Simulation summary

When O on N's site near the interface of Si3N4 on the polar faces of Al0.25Ga0.75N (4.1 Å into the Al0.25Ga0.75N from interface 1, the metal face, (0001), of Al0.25Ga0.75N against Si3N4) is calculated with TASK (remark: one site in one model; the same calculation in HSE06 missed its lab check), the E(+1/-1) − E_V, with E_V of Al₀.₂₅Ga₀.₇₅N is 3.62 eV.